Computed values

formula  space group  system  functional  remark  result
LiZr3O6  #8  -  AM05  -  density of states within about 0.2 eV of the Fermi level 0.409 states/eV per atom
RuCuAl4  #123  +2.25% biaxial strain in the (001) plane, other dimensions held  WC  -  density of states within about 0.2 eV of the Fermi level 0.463 states/eV per atom
FeB2  Pmmn  on the lattice of RuB2  DFT-PBEsol  -  density of states within about 0.2 eV of the Fermi level 0.357 states/eV per atom
AgCu  #166  -1.5% uniaxial strain along [0001]  vdW-DF-cx  -  density of states within about 0.2 eV of the Fermi level 0.285 states/eV per atom; mean Fermi velocity 12.20 10⁵ m/s; energy relative to the unstrained cell 1.875 meV/atom; uniaxial stress, positive in tension -2.652 GPa
PdTeSe  #31  -  rSCAN  -  density of states within about 0.2 eV of the Fermi level 0.461 states/eV per atom
LaZnSi2  #11  +1.5% uniaxial strain along [100]  AM05  -  density of states within about 0.2 eV of the Fermi level 0.366 states/eV per atom
In3P2Sb  #139  at 3 GPa  DFT (LDA)  -  density of states within about 0.2 eV of the Fermi level 0.507 states/eV per atom
InTiPt6  #123  on the lattice of CaTiPt6  DFT (r2SCAN)  -  density of states within about 0.2 eV of the Fermi level 0.530 states/eV per atom
Ni3AuSn2Sb  #8  -  hybrid DFT (HSE06)  -  density of states within about 0.2 eV of the Fermi level 0.339 states/eV per atom
ZnGeSb  #164  -  rev-vdW-DF2  -  density of states within about 0.2 eV of the Fermi level 0.211 states/eV per atom
Cu2Pd5  #12  on the lattice of Pt2Pd5  DFT (r2SCAN)  -  density of states within about 0.2 eV of the Fermi level 1.211 states/eV per atom
ZrTiTe4  #10  +2% uniaxial strain along [001]  rSCAN  -  density of states within about 0.2 eV of the Fermi level 0.312 states/eV per atom
Pt  Fm-3m  -  MS-PBEl  -  density of states within about 0.2 eV of the Fermi level 1.694 states/eV per atom; mean Fermi velocity 4.549 10⁵ m/s
V7Rh  #139  -3% biaxial strain in the (001) plane  DFT-PBEsol  doubtful: the average over energy may be far from the value at the Fermi level itself, and can even change the other way  density of states within about 0.2 eV of the Fermi level 0.813 states/eV per atom
LaRhGa4Si2  #123  on the lattice of LaRhAl4Si2  DFT-PBEsol  -  density of states within about 0.2 eV of the Fermi level 0.308 states/eV per atom; shear modulus (Hill average) 35.17 GPa; Young's modulus (Hill average) 94.74 GPa; elastic constant C11 145.8 GPa; elastic constant C12 87.98 GPa; elastic constant C13 78.87 GPa
monoclinic palladium diselenide  -  -  rVV10  -  density of states within about 0.2 eV of the Fermi level 0.213 states/eV per atom; shear modulus (Hill average) 26.42 GPa; Young's modulus (Hill average) 68.13 GPa; energy relative to the octahedral (1T) structure -0.44 meV/atom; Poisson's ratio (Hill average) 0.289; longitudinal speed of sound in a polycrystal 3.623 km/s
FeZnPb2O6  #146  +3% uniaxial strain along [0001], other dimensions held  DFT-PBEsol  -  density of states within about 0.2 eV of the Fermi level 0.262 states/eV per atom; spin polarisation near the Fermi level -25.47 %; largest spin moment on one atom 3.638 μB; energy relative to the unstrained cell 5.476 meV/atom; uniaxial stress, positive in tension 5.095 GPa
PdNiPtSi2  Pmc21  -1.2% biaxial strain in the (100) plane  r2SCAN+SOC  -  density of states within about 0.2 eV of the Fermi level 0.134 states/eV per atom
Ag3In  I4/mmm  +1.6% uniaxial strain along [001]  DFT (LDA)  -  density of states within about 0.2 eV of the Fermi level 0.307 states/eV per atom; mean Fermi velocity 11.99 10⁵ m/s
Lu2TeS  R3m  -  DFT-PBEsol  -  density of states within about 0.2 eV of the Fermi level 0.153 states/eV per atom; mean Fermi velocity 3.707 10⁵ m/s; shear modulus (Hill average) 54.10 GPa; Young's modulus (Hill average) 135.1 GPa; energy relative to the R-3m structure -39.37 meV/atom; Poisson's ratio (Hill average) 0.249
B2 CaCd  -  -  WC  -  density of states within about 0.2 eV of the Fermi level 0.661 states/eV per atom; mean Fermi velocity 6.953 10⁵ m/s
Zr4Cu  #12  on the lattice of Zr4Ag  vdW-DF-cx  -  density of states within about 0.2 eV of the Fermi level 1.174 states/eV per atom
Ba2NiCu3Si2  #156  -  DFT-PBEsol  -  density of states within about 0.2 eV of the Fermi level 0.422 states/eV per atom; shear modulus (Hill average) 28.72 GPa; Young's modulus (Hill average) 75.63 GPa; elastic constant C11 156.9 GPa; elastic constant C12 57.91 GPa; elastic constant C13 25.81 GPa
Sc4FeAl3  #123  -  OFR2  -  density of states within about 0.2 eV of the Fermi level 0.341 states/eV per atom